Calculations on Pb3CdSe4 [C2/m, no. 12] (+3% biaxial strain in the (100) plane) with rSCAN (remark: doubtful) yield a reciprocal of the direction-averaged inverse hole effective mass of 0.284 m₀. Calculations on Pb2ZrNbO6 [P4/mmm, no. 123] with DFT (PBE) (remark: doubtful: it includes the strain energy of another functional's geometry) yield an enthalpy of formation of -2.22 eV/atom. With PBE+U, we obtain for ErFeGe2O7 [C2/m, no. 12] a V/N of 12.8 Å³/atom. Calculations on HfZr2O6 [P-3m1] with DFT-LDA yield an a-axis lattice constant of 3.548 Å, a lattice parameter c of 8.691 Å, a density of 8.009 g/cm3 and a nearest-neighbor distance averaged over all atoms of 2.165 Å. With DFT (PBEsol), we obtain for La4O3Te3 [P2/m] a mean density of states in a window of roughly ±0.2 eV centred on E_F of 0.220 states/eV per atom. With PET-OMat-S (machine-learned potential), we obtain for dhcp Mg [P6_3/mmc, no. 194] (started as P63/mmc) a V/N of 22.8 Å³/atom. Calculations on BaPbTi2O6 [Cm, no. 8] with r2SCAN meta-GGA yield a density of 6.971 g/cm3, a nearest-neighbor distance averaged over all atoms of 2.033 Å, an a-axis lattice constant of 5.726 Å, a lattice parameter b of 5.662 Å, a lattice parameter c of 7.879 Å and a conventional unit-cell parameter β of 90.00 deg. With r2SCAN meta-GGA, we obtain for Mg2AsBr [R3m, no. 160] (remark: without LO-TO splitting) a highest Γ-point phonon frequency of 350 cm^-1.